Simulation summary

- D024 ZrPt3 (space group P63/mmc), (0001) surface, 16.2 Å film: PBEsol WF 5.07 eV
- ordered Mg0.25Cd0.25Zn0.5Se (space group Pmm2), Be_Mg, 1-in-4 replacement: LDA computed width of the largest electronic gap close to EF 1.071 eV, computed energy gap between occupied and unoccupied states 1.071 eV
- Sc3Zr3MnSb2 (space group P-62m): PBEsol (remark: doubtful: it relaxed to a cell whose proportions differ from the given one's by over 8%) magnetic moment 0.11 Bohr magnetons per atom
- Ta2Si (space group I4/mcm), Cu substituting for Si, 1 in 8: r2SCAN-L (remark: doubtful: it includes the strain energy of another functional's geometry) substitution energy E_sub 1.11 eV